DFT results

compound & system & method & remark & leading-edge position of the O K-edge XAS at σ_abs = 0.25 Mb [eV] & absorption-weighted mean photon energy ⟨E⟩ at the O K edge from 528 to 548 eV [eV] & O K-edge absorption peak energy (single peak) [eV] \\
\hline
amorphous InGaZnO4 of low density (5.24 g/cm³) & O atom (neighbours Ga at 1.82 Å (which has 4 O), Zn at 2.01 Å (4 O), Zn at 2.01 Å (4 O), Zn at 2.09 Å (4 O)), defect-free, quenched sample 4, 1 eV broadening, energy scale calibrated to ZnO's measured peak & LAK with a full core hole on r2SCAN geometries & such values missed their lab check; a learned potential made the glass & 532.36 & 538.46 & 535.6 \\